At the r²SCAN level, interstitial Zn in Fe5B2 (Cmmm) shows a change of the cell's net moment with one Zn atom added of -0.30 μB.

According to r²SCAN, interstitial Zn in Ta6S (P-1) has a change of the cell's net moment with one Zn atom added of 0.00 μB.

At the r²SCAN level, an interstitial Zn atom in monoclinic BaCu10P4 (C2/m, No. 12) shows a change of the cell's net moment with one Zn atom added of 0.00 μB.

At the r²SCAN level, interstitial Zn in CuGa5O8 (F-43m) shows a change of the cell's net moment with one Zn atom added of 0.00 μB.

At the r²SCAN level, an interstitial Zn atom in tetragonal HfNbO4 (I41md, No. 109) shows a change of the cell's net moment with one Zn atom added of 0.00 μB.

At the r²SCAN level, interstitial Zn in Hf2CN (R-3m) shows a change of the cell's net moment with one Zn atom added of 0.00 μB.